At the HSE06+D3(BJ) level, C2H3AuClN [P21/m] (P = 0.5 GPa) (remark: without LO-TO splitting) shows a highest zone-center phonon frequency of 3152 cm-1.

At the PET-OMat-S (machine-learned potential) level, LaNiRuSn2 [P4/nmm] (remark: without LO-TO splitting) shows a highest zone-center phonon frequency of 222 cm-1.

At the PBEsol level, AgPdSn [F-43m] (remark: without LO-TO splitting) shows a highest zone-center phonon frequency of 183 cm-1.

According to SevenNet-l3i5 (machine-learned potential), CoAu6In2 [C2/m] (remark: doubtful: it relaxed to a cell whose proportions differ from the given one's by over 8%; without LO-TO splitting) has a highest zone-center phonon frequency of 147 cm-1.

According to PET-OMat-S (machine-learned potential), Pt2Co3Si4 [P3m1] (remark: without LO-TO splitting) has a highest zone-center phonon frequency of 379 cm-1.

At the WC level, palladium monotelluride (PdTe) [Fm-3m] (remark: without LO-TO splitting) shows a highest zone-center phonon frequency of 143 cm-1.

According to PET-OMat-S (machine-learned potential), Cu4AgAl5 [P4/mmm] (remark: without LO-TO splitting) has a highest zone-center phonon frequency of 265 cm-1.

According to PBEsol, Mg5Ag6Al [Immm] (remark: without LO-TO splitting) has a highest zone-center phonon frequency of 263 cm-1.

According to PET-OMAD-S (machine-learned potential), ZrCuAl [P-62m] (remark: without LO-TO splitting) has a highest zone-center phonon frequency of 326 cm-1.

At the HSEsol level, RuCu2Al4 [Cmmm] (remark: without LO-TO splitting) shows a highest zone-center phonon frequency of 387 cm-1.

At the SevenNet-0 (machine-learned potential) level, Y4Ta2O11 [P-1] (remark: without LO-TO splitting) shows a highest zone-center phonon frequency of 774 cm-1.

According to MACE-MPA-0 (machine-learned potential), RhAgRu6 [P2/m] (remark: without LO-TO splitting) has a highest zone-center phonon frequency of 229 cm-1.